First-principles data

fluorine substituting for oxygen in amorphous indium gallium oxide with In:Ga = 1:1, at an O site with original bond lengths of 1.84 and 1.84 Å (Ga–O) and 2.18 Å (In–O), EF at the CBM, relative to ½F2 and ½O2 by DFT (r2SCAN) (remark: a learned potential made the glass; not checked against measurements; one site in one model; includes a lasting rearrangement of the glass) => E_f (q = +1) -0.56 eV
interstitial H near the interface of GeO2 on Ge(111), 1.5 Å into the amorphous GeO2 from interface 1, bonded to 1 O at charge +1, bonded to 1 O at charge -1, Fermi level at the VBM of Ge, against H2 molecules by hybrid DFT (HSE06) (remark: one site in one model; the H stays a proton, with its electrons on the stack's own atoms; not checked against measurements) => E_f (q = 0) 0.29 eV, E_f (q = -1) 0.91 eV
SiH3SiHSiH3 on the Si-terminated (111) surface of NiSi2 precovered with 8.7 Cl/nm², 1.15 nm² surface supercell by RPBE//rev-vdW-DF2 (remark: the same calculation in rev-vdW-DF2 missed its lab check on clean surfaces; the surface itself rearranges) => formation energy referenced to gas-phase SiH4 and H2 2.12 eV, ΔΔE_ads vs. clean surface (positive = weaker binding) 2.14 eV
CH3NCH/IrSi(011) (b < a < c setting, Si-terminated) with 7.6 Si/nm² preadsorbed, 1.57 nm² surface supercell by rev-vdW-DF2 (remark: this method missed its lab check on clean surfaces) => formation energy relative to CH4(g), NH3(g) and H2(g) 0.64 eV, ΔΔE_ads vs. clean surface (positive = weaker binding) -0.83 eV
CHCHCHCHCHC adsorbed on Al/Ru-terminated RuAl(110) by rev-vdW-DF2 (remark: this method missed its lab check) => formation energy referenced to gas-phase CH4 and H2 5.48 eV
CH2CC adsorbed on Ir(100) by rev-vdW-DF2 (remark: this method missed its lab check) => formation energy referenced to gas-phase CH4 and H2 2.51 eV
SiH3SiH2 on the Si-terminated (110) surface of Mo3Si precovered with 7.4 Br/nm², 1.35 nm² surface supercell by RPBE//rev-vdW-DF2 (remark: the same calculation in rev-vdW-DF2 missed its lab check on clean surfaces; the layer rearranges into a higher form than its reference, and a lower one may exist; an adsorbed state may be short-lived) => formation energy referenced to gas-phase SiH4 and H2 1.29 eV
CHCCHCC/IrAl(110) adsorption system (Al/Ir-terminated, 15.6 Al/nm² preadsorbed), 1.02 nm² surface supercell by optB88-vdW//rev-vdW-DF2 (remark: the same calculation in rev-vdW-DF2 missed its lab check on clean surfaces; the surface itself rearranges) => formation energy referenced to gas-phase CH4 and H2 7.10 eV, ΔΔE_ads vs. clean surface (positive = weaker binding) -0.10 eV
an interstitial O2 molecule in amorphous In-Zn oxide (In:Zn = 1:5), at a site beside a void where it rests at charge 0 as a triplet O2 molecule, with O bonded to Zn at 2.26 Å, and O bonded to Zn at 2.24 Å, Fermi level at the conduction band minimum, against O2 gas by HISS (remark: a learned potential made the glass; not checked against measurements, and a related check on crystals missed; without dispersion; one site in one model) => E_f (q = -1) -0.29 eV, E_f (q = -2) -1.00 eV
single oxygen vacancy near the interface between (100)-oriented orthorhombic Hf0.5Zr0.5O2 and the amorphous Al2O3 beneath it, 1.3 Å into the amorphous Al2O3 from interface 1, at a site bonded to 3 Al, Fermi level at the VBM of orthorhombic Hf0.5Zr0.5O2, against O2 molecules by HISS (remark: one site in one model; includes a wider rearrangement of the stack; not converged with the cell's size; a lower structure may be missing; not checked against measurements) => E_f (q = +2) -2.29 eV
Hf(CH3O)(MeCp)2(CH3)(NH3) adsorbed on Hf/N-terminated HfN(100) by r²SCAN+rVV10//rev-vdW-DF2 (remark: the same calculation in rev-vdW-DF2 missed its lab check) => E_form (ref. Hf(s), CH4(g), H2O(g), NH3(g), H2(g)) 8.84 eV
Co(CH3NC(CH3)NCH2)(Me-amd) adsorbed on Co/Si-terminated CoSi2(110), Me-amd: N,N'-dimethylacetamidinate by r²SCAN+rVV10//rev-vdW-DF2 (remark: the same calculation in rev-vdW-DF2 missed its lab check) => E_f (vs. Co(s), CH4(g), NH3(g), H2(g)) 8.03 eV
Ni(CH3C(CH2)CH3)Cl adsorbed on Al-terminated NiAl(100) by rev-vdW-DF2 (remark: this method missed its lab check; a bond is so stretched that an adsorbate may be little more than its pieces) => E_f (vs. Ni(s), CH4(g), HCl(g), H2(g)) -0.31 eV
O vacancy near the interface of SiO2 on Si0.25Ge0.75(001) at its own lattice constant, 2.9 Å inside amorphous SiO2 from interface 2, site coordinated by 2 Si, Fermi level at the valence band maximum of Si0.25Ge0.75, relative to O2 molecules by hybrid DFT (HSE06) (remark: one site in one model; not checked against measurements) => E_f (q = +2) 8.34 eV, E_f (q = +1) 8.07 eV, E_f (q = 0) 4.98 eV
Ga vacancy near the HfO2/GaAs(110) interface, 3.3 Å into the GaAs from interface 2, the lower (110) face of GaAs against HfO2, at a site bonded to 4 As, Fermi level at the VBM of GaAs, against α-Ga by HISS (remark: one site in one model; the defect moves or rebonds away from this site; not converged with the cell's size; a hybrid's energy for a metal is a doubtful reference; not checked against measurements) => E_f (q = +3) 2.53 eV
CH2CN adsorbed on Al/Co-terminated CoAl(110) precovered with 14.3 Al per nm², 0.91 nm² cell by rev-vdW-DF2 (remark: this method missed its lab check on clean surfaces) => formation energy relative to CH4(g), NH3(g) and H2(g) 2.14 eV, ΔΔE_ads vs. clean surface (positive = weaker binding) -0.23 eV
CH3C(CH)CH3 adsorbed on Mo/Si-terminated tetragonal MoSi2(110) by RPBE//rev-vdW-DF2 (remark: the same calculation in rev-vdW-DF2 missed its lab check) => formation energy referenced to gas-phase CH4 and H2 4.16 eV
interstitial O in amorphous In-Ga-Zn oxide (In:Ga:Zn = 1:1:2), at a site where it rests at charge 0 as a peroxide ion, with O bonded to Zn at 1.97 Å, In at 2.17 Å, and O bonded to Zn at 2.06 Å, Zn at 2.06 Å, Zn at 2.41 Å, Fermi level at the conduction band minimum, against ½O2 by DD-PBE0 (remark: a learned potential made the glass; not checked against measurements, and a related check on crystals missed; one site in one model) => E_f (q = 0) 0.84 eV, E_f (q = -2) -1.64 eV
Co(tmeda)Cl adsorbed on Co(0001), tmeda: tetramethylethylenediamine by optB88-vdW//rev-vdW-DF2 (remark: the same calculation in rev-vdW-DF2 missed its lab check; a pose with a barely broken bond is lower; some starts fell apart, so it may be short-lived) => E_form (ref. Co(s), CH4(g), NH3(g), HCl(g), H2(g)) 3.20 eV
RuCl on Ru/Si-terminated RuSi(110) (CsCl type) with 14.4 Si/nm² precoverage, 0.97 nm² surface supercell by r²SCAN+rVV10//rev-vdW-DF2 (remark: the same calculation in rev-vdW-DF2 missed its lab check on clean surfaces; an adsorbed state may be short-lived) => ΔEf (vs. Ru(s), HCl(g), H2(g)) -1.56 eV, ΔΔE_ads vs. clean surface (positive = weaker binding) -1.72 eV
N interstitial defect near the interface between SiO2 and the underlying Si3N4, 1.7 Å into the amorphous SiO2 from interface 1, bonded to 3 Si at charge +1, bonded to 2 Si at charge -3, Fermi level at the VBM of amorphous Si3N4, against N2 molecules by hybrid DFT (HSE06) (remark: one site in one model; includes a wider rearrangement of the stack; its depth differs with its charge; not checked against measurements) => E_f (q = -1) 5.07 eV
missing aluminum atom near the interface of Al0.5Ga0.5N coherently grown on GaN(0001), 6.0 Å into the Al0.5Ga0.5N from interface 2, the N face, (000-1), of GaN against Al0.5Ga0.5N, at a site bonded to 4 N, Fermi level at the VBM of GaN, against fcc Al by HISS (remark: one site in one model; a hybrid's energy for a metal is a doubtful reference; not checked against measurements) => E_f (q = 0) 10.04 eV, E_f (q = -1) 11.51 eV, E_f (q = -2) 13.54 eV, E_f (q = -3) 15.91 eV
arsenic vacancy near the interface between Al2O3 and In-terminated InAs(001), 2.0 Å into the InAs from interface 1, the upper cation-terminated (001) face of InAs against Al2O3, at a site bonded to 4 In, Fermi level at the VBM of InAs, against grey As by HISS (remark: one site in one model; includes a wider rearrangement of the stack; the defect moves or rebonds away from this site; a charge may be bound only by the small cell; not checked against measurements) => E_f (q = 0) 2.34 eV
interstitial H near the HfSiO4/Si(001) interface, 0.2 Å into the amorphous HfSiO4 from interface 1, the upper (001) face of Si against HfSiO4, bonded to 1 Si at charge +1, bonded to 1 Si at charge -1, Fermi level at the VBM of Si, against H2 molecules by DFT (r2SCAN) (remark: one site in one model; not converged with the cell's size; not checked against measurements) => E_f (q = +1) -0.60 eV